| compound | case | theory | remark | result |
|---|---|---|---|---|
| H-containing amorphous SiBCN (8 at.% H, simulated as Si28B24N54C8H10) | one NO molecule | rev-vdW-DF2 on r2SCAN+rVV10 geometries | not checked against measurements; the glass is a bond-switching model; the search can miss sites where the gas takes an electron or reacts; for the intact gas, which may also react with the glass; may be too low, as a cell with no path isn't counted; in some cells what the saddle joins is unconfirmed, or the barrier is only a lower bound for its path, or the top is approximate, as no saddle converged | median permeation barrier over 4 cells (highest point on the lowest-barrier path through the glass, relative to the free gas) 0.79 eV |
| amorphous In-Ga-Zn oxide (In:Ga:Zn = 1:1:2) | O atom (bonded to 1 Ga and 3 Zn; 3.00 Å from the defect) at an O vacancy with one H 3.1 Å away (charge -1; as H on metal; the missing O was bonded to 1 In, 1 Ga and 2 Zn; the metals nearest to the vacant site are In at 1.7 Å, In at 2.1 Å, Zn at 2.2 Å, Ga at 2.7 Å and Zn at 3.2 Å) | r²SCAN | not checked against measurements; a learned potential made the glass; metals trap two of the electrons, and in HSE06 such forms are almost never as stable as charge +1; includes a lasting rearrangement of the glass; without the cell's charged background, about 0.2 eV higher per unit of positive charge; with the core hole its sign may differ | initial-state oxygen 1s core-electron binding energy minus its mean value in the film without defects 0.06 eV; initial-state O 1s core-level binding energy shift relative to the same atom in the defect-free structure 0.15 eV |
| MgZnO2 (Pmc21) with Ga on 3.12% of the Mg sites (6.6×10²⁰ cm⁻³) | ordered alloy, periodic array of neutral dopants, at the undoped r2SCAN lattice, no spin-orbit coupling | TASK on r2SCAN geometries | not checked against measurements | band velocity at EF normalised to the undoped value after correction for band folding by the dopant array 0.99; spectral weight retained by the unfolded band at EF 92 %; Ga-derived fraction of the band at the Fermi level EF 4.2 %; fraction of the band on the replaced host atom prior to doping, at the Fermi surface 0.3 % |
| reaction Al(N(CH3)2)(acac)* → Al(acac)* + N(CH3)2* on Al/Cu-terminated η2-CuAl(001) (axes b < c < a) | acac: acetylacetonate | rev-vdW-DF2 | the saddle has no imaginary mode on a rigid slab | length of the breaking Al-N bond in the transition state 3.41 Å; net charge on the adsorbate at the saddle point (Bader partitioning) -2.03 e; ZPE correction to the forward barrier -0.08 eV |